Calculated properties

rev-vdW-DF2 predicts that Cs2KIrBr6 (cesium potassium iridium bromide) [Fm-3m, #225] has a hole mass (harmonic mean over directions) of 2.625 m_e, a shear modulus (Hill average) of 10.16 GPa, a Young's modulus (Hill average) of 25.92 GPa, an elastic constant C11 of 45.27 GPa, an elastic constant C12 of 6.25 GPa and an elastic constant C44 of 6.35 GPa. MVS predicts that InGaSe3 (indium gallium selenide) [P21/m, #11] has a hole mass (harmonic mean over directions) of 0.670 m_e. PBEsol predicts that Al2NP [Pmc21, #26] has a hole mass (harmonic mean over directions) of 0.440 m_e, a shear modulus (Hill average) of 64.10 GPa, a Young's modulus (Hill average) of 164.7 GPa, a Poisson's ratio (Hill average) of 0.285 and a Vickers hardness (empirical estimate) of 9.679 GPa. LDA gives Mg4InGaSb2N8 [Pm, #6] (remark: doubtful) a hole mass (harmonic mean over directions) of 0.468 m_e. rSCAN predicts that NaCaAlH6 (sodium calcium aluminum hydride) [F-43m, #216] has a hole mass (harmonic mean over directions) of 0.560 m_e. r2SCAN predicts that half-Heusler TiIrAs [F-43m] has a hole mass (harmonic mean over directions) of 0.401 m_e, a shear modulus (Hill average) of 70.28 GPa, a Young's modulus (Hill average) of 187.2 GPa, an elastic constant C11 of 255.7 GPa and an elastic constant C12 of 151.1 GPa. rSCAN gives KTlS (potassium thallium sulfide) [P3m1, #156] a hole mass (harmonic mean over directions) of 1.125 m_e. LDA predicts that AlBPSb [P3m1] has a hole mass (harmonic mean over directions) of 0.279 m_e. PBEsol gives Na2Mg2PBi [P4mm, #99] (remark: doubtful) a hole mass (harmonic mean over directions) of 0.395 m_e. r2SCAN gives BeMgCd2Se4 (beryllium magnesium cadmium selenide) [P-42m, #111] a hole mass (harmonic mean over directions) of 0.415 m_e and a highest zone-centre vibration of the computed cell of 421.1 cm⁻¹. SCAN predicts that CaAl2B2O7 [R32, #155] (remark: doubtful) has a hole mass (harmonic mean over directions) of 4.447 m_e. revTPSS predicts that Lu2GaAl2N5 (lutetium gallium aluminum nitride) [I-4m2, #119] has a hole mass (harmonic mean over directions) of 1.180 m_e. r2SCAN predicts that Li2HgSnSeTe3 [Cm, #8] has a hole mass (harmonic mean over directions) of 0.351 m_e, a shear modulus (Hill average) of 11.97 GPa, a Young's modulus (Hill average) of 31.49 GPa, a Poisson's ratio (Hill average) of 0.316 and a longitudinal speed of sound in a polycrystal of 2.899 km/s. vdW-DF2 predicts that TiZrPtSe6 (titanium zirconium platinum selenide) [P312, #149] has a hole mass (harmonic mean over directions) of 0.367 m_e. PBEsol predicts that NaIn2I3 [Immm] has a hole mass (harmonic mean over directions) of 0.411 m_e, a shear modulus (Hill average) of 6.37 GPa, a Young's modulus (Hill average) of 17.05 GPa, a Poisson's ratio (Hill average) of 0.338 and a longitudinal speed of sound in a polycrystal of 2.361 km/s. PBEsol predicts that K3Sc2AlSb3H3 [R3] (remark: doubtful) has a hole mass (harmonic mean over directions) of 4.652 m_e.